Within vdW-DF-C09, Y<sub>2</sub>Au<sub>3</sub>Si in No. 25 is found to have a density of states within about 0.2 eV of the Fermi level of 0.458 states/eV per atom.

Within HSE, BaAl<sub>2</sub>Ga<sub>2</sub>O<sub>7</sub> in No. 176 (at 3 GPa) is found to have a calculated band gap of 5.93 eV.